First-principles data

Task: estimate the MACE-MPA-0 (machine-learned potential) result for Cu3Rh4Ge2 in P-3m1.
Answer: volume 13.4 Å³/atom

Q: What does PBEsol+DMFT give for Ti2PtAl3 in P3m1, no. 156?
A: The largest lasting moment of a d shell in the paramagnet is 0.160 μB, the largest instantaneous moment of a d shell is 1.661 μB and the mass enhancement of the quasiparticles is 1.140.